Computed values

compound	space group	method	shear sound speed (polycrystalline) [km/s]	θ_D from the mean sound velocity [K]
cubic Co1 Mo6 Rh1	Pm-3	SevenNet-0 (machine-learned potential)	2.584	350.8